First-principles data

Mg$_{4}$Zn$_{4}$TeS$_{7}$ (F$\bar{4}$3m); DFT (r2SCAN); bulk modulus K: 64 GPa
hexagonal Er(10$\bar{1}$1)/cubic CdF$_{2}$(111); r2SCAN+rVV10 (remark: this method failed a lab check: work of separation); W$_{sep}$: 3.73 J/m^2